Cu at the Σ7 (21-30)[0001] symmetric tilt grain boundary in hcp Ru, substituting on the most compressed Ru site, one solute atom per 0.61 nm² | r2SCAN meta-GGA (remark: this method missed its lab check) | segregation energy relative to a substitutional site in bulk Ru (negative = favorable segregation): -0.59 eV